DFT results

According to DLPNO-CCSD(T)/CBS//B3LYP-D4 plus ωB97M-V/SMD solvation, hydrolytic cleavage of the silicon–oxygen bond of the SiO₂ model compound Si(OH)₃-OSiH₃ by H2O in an aqueous medium (no further explicit waters, etchant at 1 mol/L, associative path) (remark: this method missed its lab check; the change with temperature is unreliable) has a log10 of the Eyring rate per bond in s⁻¹ (80 °C, in pure water) of -10.6 and a log10 of the Eyring rate per bond in s⁻¹ (160 °C, in pure water) of -7.3.
According to DFT-HSE06, magnesium-doped wurtzite BeO (50% of cation sites) (zero stress, one Be₂₄Mg₂₄O₄₈ special quasirandom structure (SQS), single-domain) (remark: not checked against measurements) has an elastic constant C11 of 241 GPa, an elastic constant C12 of 113 GPa, an elastic constant C13 of 114 GPa, an elastic constant C33 of 189 GPa and an elastic constant C44 of 91 GPa.
According to DFT-r2SCAN, the 12 O atoms (those within 4 Å of the defect) at an O vacancy holding one H (charge -1; as H on metal; the missing O was bonded to 1 In, 1 Ga and 2 Zn; nearest metals Zn at 1.7 Å, Ga at 2.0 Å, Zn at 2.3 Å, In at 2.5 Å and Zn at 3.2 Å) in amorphous InGaZnO4 of low density (4.75 g/cm³) (remark: not checked against measurements; a learned potential made the glass; it may ionize in a larger cell; metals trap two of the electrons, and in HSE06 such forms are almost never as stable as charge +1; without the cell's charged background, about 0.2 eV higher per unit of positive charge) has a mean initial-state O 1s binding-energy shift (relative to the same atoms without the defect) of -0.20 eV.
According to scalar-relativistic LDA, a single gas-phase pair of neutral S and Kr atoms (zero of energy at infinitely separated atoms, lowest electronic state obtained) (remark: not checked against measurements) has an interaction energy (1.8 Å apart) of 2.589 eV, an interaction energy (2 Å apart) of 0.763 eV, an interaction energy (2.2 Å apart) of 0.252 eV, an interaction energy (2.4 Å apart) of 0.279 eV, an interaction energy (2.6 Å apart) of 0.071 eV and an interaction energy (2.8 Å apart) of -0.081 eV.
According to PBE0-D3(BJ), gaseous SiCl3(NiPr2) has a shortest Si-Cl distance (centre to ligand) of 2.037 Å, a longest Si-Cl distance (centre to ligand) of 2.050 Å, a Si-N distance (centre to ligand) of 1.680 Å, an intrinsic atomic orbital charge on the central Si of 1.22 e and a Bader charge on the central Si of 3.01 e.
According to HSE06 on r²SCAN geometries, a Ga atom (bonded to 4 O; 3.19 Å from the defect) at interstitial H (charge -1; as a hydroxyl; nearest metals Ga at 2.5 Å, In at 2.6 Å, Ga at 2.6 Å, In at 2.8 Å and Ga at 2.9 Å) in indium gallium oxide (amorphous, 1 In per 2 Ga) (remark: such values missed their lab check; a learned potential made the glass; metals trap two of the electrons, and in HSE06 such forms are almost never as stable as charge +1; includes a lasting rearrangement of the glass) has a quadrupole coupling C_Q of ⁷¹Ga of -32.0 MHz.
At the r²SCAN+rVV10 + harmonic transition-state theory level, a regular Hf-O bond near the interface of amorphous HfO2 on monolayer WSe2 (2.4 Å into the amorphous HfO2 from interface 1, total charge 0, reaction: Hf-O + H2O → Hf-OH + H-O) (remark: one path at one site in one model; only H's modes are counted, with one too many at the saddle; no tunnelling; not checked against measurements) shows a kinetic isotope effect on the forward rate, hydrogen over deuterium (at 125 °C) of 2.0 and a kinetic isotope effect on the forward rate, hydrogen over deuterium (at 400 °C) of 1.5.
At the r²SCAN+rVV10 on rescaled rev-vdW-DF2 geometries level, Cu_Mo in Mo₃Si(110) (Si-terminated, site depth 1.5 Å) (copper relaxes away from the ideal site) (remark: the same calculation in rev-vdW-DF2 missed its lab check on pure metals) shows a substitution energy (Cu taken from solid Cu, Mo returned to solid Mo) of 1.40 eV and a segregation energy (from the like site 4.1 Å deep, negative if this site is favored) of -0.45 eV.
At the transition-state theory on rev-vdW-DF2//r²SCAN+rVV10 level, the reaction Si (adatom) + In (top layer) → Si (top layer) + In (adatom) (an adatom's exchange into the top layer) on clean InAs(110) surface (A = 1.57 nm² per surface cell) (remark: not checked against measurements) shows a log10 of the rate constant of crossing the barrier in s⁻¹ (400 °C) of 10.2, a log10 of the rate constant of crossing the barrier in s⁻¹ (550 °C) of 10.7 and a log10 of the rate constant of crossing the barrier in s⁻¹ (700 °C) of 10.9.
According to r²SCAN with spin–orbit coupling + Boltzmann transport with a constant relaxation time, hexagonal LuAuGe in P6₃mc (r2SCAN-relaxed structure) (remark: the same calculation in r2SCAN missed its lab check on Hall coefficients for a constant mean free path; the mean Hall coefficient's sign depends on the scattering that is assumed) has an ordinary weak-field Hall coefficient at 295 K (negative if electron-like) (field along a) of 146 ×10⁻¹⁰ m³/C, an ordinary weak-field Hall coefficient at 295 K (negative if electron-like) (field along c) of 176 ×10⁻¹⁰ m³/C and an ordinary weak-field Hall coefficient at 295 K (negative if electron-like) (averaged over directions) of 156 ×10⁻¹⁰ m³/C.
At the r²SCAN+rVV10 level, EtCOOH adsorbed on hydroxylated monoclinic ZrO2(-111), with 4.5 bridging OH per nm² (molecularly adsorbed at 0.75 per nm²) (remark: at best metastable, as a reacted form is lower in r2SCAN+rVV10; a bond of the surface opens) shows a deformation energy of the surface of 0.60 eV, a deformation energy of the adsorbate of 0.60 eV, an interaction energy of the deformed adsorbate and surface of -2.74 eV and a nonlocal dispersion term of the adsorption energy of -0.30 eV.
At the PBE0-D3(BJ) level, the gas-phase reaction MoO2Cl2(OH2) → MoO2Cl2 + H2O (remark: this method missed its lab check) shows a bond dissociation enthalpy at 298 K of 30.0 kJ/mol and a reaction entropy at 298 K and 1 bar of 133 J/(mol K).
At the r²SCAN ΔSCF on r²SCAN+rVV10 geometries level, an N atom (bonded to 2 C and Hf) of intact adsorbed Hf(NEtMe)4 on bare alpha-Al₂O₃ (0001) (surface coverage 0.73 nm⁻²) (remark: not checked against measurements) shows a core-level N 1s binding-energy shift (relative to N bonded to 2 C and Hf in gaseous Hf(NEtMe)4) of -0.19 eV, an initial-state part of the N 1s shift (relative to N bonded to 2 C and Hf in gaseous Hf(NEtMe)4) of 0.63 eV and a final-state (screening) part of the N 1s shift (relative to N bonded to 2 C and Hf in gaseous Hf(NEtMe)4) of -0.82 eV.
At the PBE0-D3(BJ)/SMD//B3LYP-D4 with no outer waters level, the aqueous conversion of [TeO2F(OH)3]²⁻ (octahedral, singlet) to [TeO3F(OH)]²⁻ (trigonal bipyramidal, singlet) (liquid water as the balancing species) (remark: not checked against measurements) shows a standard Gibbs energy change at 25 °C of -1.6 kJ/mol.
At the LC-ωPBE-D3(BJ)/SMD//B3LYP-D4 level, the Si–N bond-breaking reaction between HF and Si(NH₂)₂(OH)-NHSiH₃ (silicon nitride in the cluster approximation) under aqueous conditions (associative attack at 1 molar etchant, with 3 more water molecules included explicitly) (remark: this method missed its lab check) shows a Gibbs energy of the fourth transition state relative to the separated reactants (Si-F forms, 25 °C) of -13.0 kJ/mol, a Gibbs energy of the fourth intermediate relative to the separated reactants (adduct, 25 °C) of -67.7 kJ/mol, a Gibbs energy of the fifth intermediate relative to the separated reactants (adduct, 25 °C) of -23.1 kJ/mol, a Gibbs energy of the sixth transition state relative to the separated reactants (H transfer, 25 °C) of -19.3 kJ/mol, a Gibbs energy of the sixth intermediate relative to the separated reactants (adduct, 25 °C) of -17.4 kJ/mol and a Gibbs energy of the product complex relative to the separated reactants (25 °C) of -87.0 kJ/mol.
At the scalar-relativistic r²SCAN level, a single gas-phase pair of neutral Cr and Fe atoms (lowest-energy state found, ratio of the interatomic potential to the unscreened nuclear repulsion) (remark: not checked against measurements) shows a screening function (0.5 Å apart) of 0.0598, a screening function (0.6 Å apart) of 0.0358, a screening function (0.7 Å apart) of 0.0222, a screening function (0.8 Å apart) of 0.0143, a screening function (0.9 Å apart) of 0.00921 and a screening function (1 Å apart) of 0.00582.